Calculated properties

r2SCAN shifted to the HSE06 gap gives La₂AuAs₂O (C2/m) a computed onset–gap separation (E_onset − E_gap) of 0.63 eV, a threshold energy for direct absorption of 10 per micrometer of 1.60 eV, a direct absorption coefficient at 589 nm of 21 per μm and a photovoltaic efficiency limit of a 0.5 μm film from direct optical transitions of 2.4 %.

r2SCAN shifted to the HSE06 gap gives ScSe₂ (C2/m) a computed onset–gap separation (E_onset − E_gap) of 0.10 eV, a threshold energy for direct absorption of 10 per micrometer of 2.55 eV, a direct absorption coefficient at 589 nm of 2.0 per μm and a photovoltaic efficiency limit of a 0.5 μm film from direct optical transitions of 19.9 %.

r2SCAN+rVV10 shifted to the HSE06 gap gives ReTe2 (P-1) a computed onset–gap separation (E_onset − E_gap) of 0.42 eV, a threshold energy for direct absorption of 10 per micrometer of 1.75 eV, a direct absorption coefficient at 589 nm of 25 per μm and a photovoltaic efficiency limit of a 0.5 μm film from direct optical transitions of 20.5 %.

r2SCAN shifted to the HSE06 gap predicts that graţianite (Bi₂MnS₄) has a computed onset–gap separation (E_onset − E_gap) of 0.41 eV, a threshold energy for direct absorption of 10 per micrometer of 2.58 eV, a direct absorption coefficient at 589 nm of 0.00 per μm and a photovoltaic efficiency limit of a 0.5 μm film from direct optical transitions of 13.6 %.

r2SCAN shifted to the HSE06 gap + spin-orbit coupling gives Bi₂Cu₂O₂SeS (P4mm) a computed onset–gap separation (E_onset − E_gap) of 0.18 eV, a threshold energy for direct absorption of 10 per micrometer of 1.65 eV, a direct absorption coefficient at 589 nm of 31 per μm and a photovoltaic efficiency limit of a 0.5 μm film from direct optical transitions of 24.8 %.

r2SCAN shifted to the HSE06 gap predicts that FeGeOSe (P212121) has a computed onset–gap separation (E_onset − E_gap) of 0.06 eV, a threshold energy for direct absorption of 10 per micrometer of 2.20 eV, a direct absorption coefficient at 589 nm of 6.1 per μm and a photovoltaic efficiency limit of a 0.5 μm film from direct optical transitions of 26.0 %.

r2SCAN shifted to the HSE06 gap + spin-orbit coupling predicts that ordered RaTe₀.₅Se₀.₅ (R-3m) has a computed onset–gap separation (E_onset − E_gap) of 0.19 eV, a threshold energy for direct absorption of 10 per micrometer of 3.26 eV, a direct absorption coefficient at 589 nm of 0.00 per μm and a photovoltaic efficiency limit of a 0.5 μm film from direct optical transitions of 9.4 %.

r2SCAN shifted to the HSE06 gap gives Ag₄ZnF₆ (P4/mnc) a computed onset–gap separation (E_onset − E_gap) of 0.96 eV, a threshold energy for direct absorption of 10 per micrometer of 4.89 eV, a direct absorption coefficient at 589 nm of 0.00 per μm and a photovoltaic efficiency limit of a 0.5 μm film from direct optical transitions of 1.8 %.

r2SCAN+U+rVV10 shifted to the HSE06 gap gives Cs₂CaCrI₆ (C2/m) a computed onset–gap separation (E_onset − E_gap) of 0.10 eV, a threshold energy for direct absorption of 10 per micrometer of 5.14 eV, a direct absorption coefficient at 589 nm of 0.00 per μm and a photovoltaic efficiency limit of a 0.5 μm film from direct optical transitions of 7.5 %.

r2SCAN+rVV10 shifted to the HSE06 gap gives Ba₄SbPO (I4mm) a computed onset–gap separation (E_onset − E_gap) of 0.03 eV, a threshold energy for direct absorption of 10 per micrometer of 2.24 eV, a direct absorption coefficient at 589 nm of 7.6 per μm and a photovoltaic efficiency limit of a 0.5 μm film from direct optical transitions of 31.6 %.

r2SCAN+rVV10 shifted to the HSE06 gap predicts that TeS2 (P-3m1) has a computed onset–gap separation (E_onset − E_gap) of 0.48 eV, a threshold energy for direct absorption of 10 per micrometer of 1.64 eV, a direct absorption coefficient at 589 nm of 29 per μm and a photovoltaic efficiency limit of a 0.5 μm film from direct optical transitions of 16.4 %.

r2SCAN shifted to the HSE06 gap gives K₃Sc₂US₆ (C2/m) a computed onset–gap separation (E_onset − E_gap) of 0.01 eV, a threshold energy for direct absorption of 10 per micrometer of 1.18 eV, a direct absorption coefficient at 589 nm of 5.5 per μm and a photovoltaic efficiency limit of a 0.5 μm film from direct optical transitions of 28.8 %.

r2SCAN shifted to the HSE06 gap predicts that Ca₉Fe₂N₈ (C2/m) has a computed onset–gap separation (E_onset − E_gap) of 0.09 eV, a threshold energy for direct absorption of 10 per micrometer of 0.61 eV, a direct absorption coefficient at 589 nm of 10 per μm and a photovoltaic efficiency limit of a 0.5 μm film from direct optical transitions of 4.4 %.

r2SCAN+rVV10 shifted to the HSE06 gap predicts that CsMnBi (P4/nmm) has a computed onset–gap separation (E_onset − E_gap) of 0.09 eV, a threshold energy for direct absorption of 10 per micrometer of 2.01 eV, a direct absorption coefficient at 589 nm of 14 per μm and a photovoltaic efficiency limit of a 0.5 μm film from direct optical transitions of 30.2 %.

r2SCAN shifted to the HSE06 gap + spin-orbit coupling predicts that PtHBr (Ama2) has a computed onset–gap separation (E_onset − E_gap) of 0.27 eV, a threshold energy for direct absorption of 10 per micrometer of 2.68 eV, a direct absorption coefficient at 589 nm of 0.00 per μm and a photovoltaic efficiency limit of a 0.5 μm film from direct optical transitions of 11.1 %.

r2SCAN shifted to the HSE06 gap gives CuRhSnSe₄ (Imma) a computed onset–gap separation (E_onset − E_gap) of 0.32 eV, a threshold energy for direct absorption of 10 per micrometer of 1.62 eV, a direct absorption coefficient at 589 nm of 30 per μm and a photovoltaic efficiency limit of a 0.5 μm film from direct optical transitions of 19.7 %.